The (0 1 0) surface of AlMo3 (space group Immm) (8.8 Å thin film) was studied in r²SCAN (remark: doubtful: it includes the strain energy of another functional's geometry), where its surface energy equals 2.57 J/m2. Within GGA-PBE, the (100) surface of SnGe (space group Fmmm) (8.2 Å film) is found to have a surface energy of 0.44 J/m2. Within GGA-PBEsol, the (1 1 0) surface of IrRu (space group P4/mmm) (11.4 Å thin film) is found to have a surface energy of 3.51 J/m2. The (1 0 0) surface of CoHfNiSi2 (space group I-4m2) (3.7 Å thin film) was studied in MACE-MPA-0 (machine-learned potential), where its surface energy equals 2.16 J/m2.